Compound  Symmetry  Case  Theory  Remark  Result
amorphous form of InGaZnO$_4$  -  Zn atom (neighbours O at 2.00, 2.01, 2.03, 2.03 and 2.17 Å; nearest metal In at 3.04 Å; 2.41 Å from the defect) at interstitial H (charge +1; as a hydroxyl; nearest metals Zn at 2.3 Å, Zn at 2.4 Å, Zn at 2.5 Å, In at 2.5 Å and In at 2.7 Å)  r2SCAN ΔSCF  not checked against measurements; a learned potential made the glass; without the cell's charged background, about 0.2 eV higher per unit of positive charge  ΔBE(Zn 2p) relative to the Zn mean in the defect-free film -0.20 eV
amorphous mixed oxide of indium, gallium and zinc in the atomic proportions 1:1:2  -  Zn atom (neighbours O at 1.89, 1.92 and 1.94 Å; H at 1.75 Å; nearest metal Ga at 2.92 Å; 1.75 Å from the defect) at an O vacancy holding one H (charge +1; as H on metal; the missing O was bonded to 2 In and 2 Zn; nearest metals Zn at 1.9 Å, In at 2.1 Å, In at 2.5 Å, Zn at 3.0 Å and Ga at 3.4 Å)  LAK ΔSCF on r2SCAN geometries  not checked against measurements; a learned potential made the glass; without the cell's charged background, about 0.2 eV higher per unit of positive charge  ΔBE(Zn 2p) relative to the Zn mean in the defect-free film -0.38 eV
amorphous mixed oxide of indium, gallium and zinc in the atomic proportions 4:2:3  -  metal with a share of the trapped electrons at interstitial H (charge -1; with two electrons trapped on metals)  r2SCAN ΔSCF  not checked against measurements; a learned potential made the glass; without the cell's charged background, about 0.2 eV higher per unit of positive charge; most sites may ionize in a larger cell; some sites include a lasting rearrangement of the glass; most sites are probably less stable than at charge +1  Zn 2p ⟨ΔE$_b$⟩ over 5 Zn sites (zero at the mean Zn binding energy of the film without defects) -0.08 eV; lowest Zn 2p chemical shift from the mean zinc binding energy in the defect-free film (5 sites where the atom is zinc) -0.37 eV; highest Zn 2p core-level shift among 5 Zn sites, relative to the mean Zn 2p binding energy of the defect-free film 0.36 eV
amorphous mixed oxide of indium, gallium and zinc in the atomic proportions 1:3:6  -  Zn atom (with a share of the trapped electrons; neighbours O at 1.99, 2.13 and 2.22 Å; nearest metal Zn at 2.51 Å; 2.69 Å from the defect) at interstitial H (charge -1; as a hydroxyl; nearest metals Zn at 2.5 Å, Zn at 2.6 Å, Zn at 2.7 Å, Ga at 2.8 Å and Ga at 2.8 Å)  LAK ΔSCF on r2SCAN geometries  not checked against measurements; a learned potential made the glass; metals trap two of the electrons, and in HSE06 such forms are almost never as stable as charge +1; without the cell's charged background, about 0.2 eV higher per unit of positive charge  ΔBE(Zn 2p) relative to the Zn mean in the defect-free film 0.41 eV
amorphous mixed oxide of indium, gallium and zinc in the atomic proportions 4:1:1  -  Zn atom (neighbours O at 1.87, 1.90, 2.00 and 2.11 Å; nearest metal In at 2.90 Å), defect-free quenched configuration #1  LAK ΔSCF on r2SCAN geometries  not checked against measurements; a learned potential made the glass  ΔBE(Zn 2p) relative to the Zn mean in the defect-free film 0.12 eV
amorphous InGaZnO$_4$ with an amorphous HfO$_2$ overlayer  -  Zn atom (bonded to 4 O at 1.96 to 2.04 Å; 1.9 Å from the defect's centre; 1.2 Å into the amorphous HfO2 from the interface) at an O vacancy with added 2 F (charge +2; 0.9 Å into the amorphous HfO2 from the interface) in a stack  HSE06 ΔSCF  atoms' shifts narrowly missed their lab check; one small model of the interface; includes a wider rearrangement of the stack; atoms move off their sites  Zn 2p chemical shift relative to the same atom in the absence of the defect 0.59 eV
amorphous mixed oxide of indium, gallium and zinc in the atomic proportions 3:1:1  -  metal atom (of those within 4 Å) whose 1s level changes most at an O vacancy (charge +2)  LAK ΔSCF on r2SCAN geometries  not checked against measurements; a learned potential made the glass; without the cell's charged background, about 0.2 eV higher per unit of positive charge; some sites include a lasting rearrangement of the glass  Zn 2p ⟨ΔE$_b$⟩ over 5 Zn sites (zero at the mean Zn binding energy of the film without defects) 0.66 eV; lowest Zn 2p chemical shift from the mean zinc binding energy in the defect-free film (5 sites where the atom is zinc) 0.44 eV; highest Zn 2p core-level shift among 5 Zn sites, relative to the mean Zn 2p binding energy of the defect-free film 0.97 eV
wurtzite ZnO  P63mc  Br on O's site, charge +1, atom: Zn with 3 O at 1.92 to 1.93 Å and 1 Br at 2.46 Å, 2.5 Å from the defect  r2SCAN ΔSCF  such values missed their lab check, which had only other elements  binding-energy shift of the Zn 2p photoemission peak from its position in the defect-free material 0.95 eV; initial-state Zn 2p binding-energy shift with respect to the pristine crystal 1.19 eV; final-state term of the Zn 2p CLS (referenced to the defect-free bulk) -0.24 eV